1. SiGe (space group Pnma), (001) surface, 6.8 Å film, hydrogen-capped: rev-vdW-DF2 E_vac − E_VBM 4.7 eV
2. CdIn2Se4 (101) surface (space group I-42m), 15.9 Å film: revTPSS E_vac − E_VBM 5.9 eV
3. Ga3PAs2 (11-20) surface (space group P3m1), 7.9 Å film: GGA-PBEsol E_vac − E_VBM 5.1 eV
4. R8 Si (10-10) surface (space group R-3), 6.1 Å film, hydrogen-capped: HSE E_vac − E_VBM 5.5 eV
5. TaNbW2O8 (space group Cmm2), (010) surface, 3.5 Å film: r²SCAN E_vac − E_VBM 5.1 eV
6. ordered Ga0.4Al0.6As, (100)-oriented film, about 8 Å thick ({110} on the underlying cubic axes), with P for the outermost As: GGA-PBE E_vac − E_VBM 5.4 eV
7. Mg3SSe2 (space group P3m1), (11-20) surface, 8.3 Å film: r²SCAN E_vac − E_VBM 6.5 eV
8. Mg2Sn, (111)-oriented film, about 12 Å thick: GGA-PBE E_vac − E_VBM 3.4 eV